DFT results

bare monoclinic ZrO2(-111), reaction Zr(NMe2)4 → Zr(NMe2)3* + NMe2* (dissociative adsorption), 1.33 nm² cell
functional: r²SCAN+rVV10
remark: other bonds change too; the saddle covers only a later part of the step
TS bond length of the new Zr-O bond: 2.13 Å
TS bond length of the new N-Zr bond: 2.33 Å
saddle-point distance R(Zr···N) of the bond broken in the reaction: 2.84 Å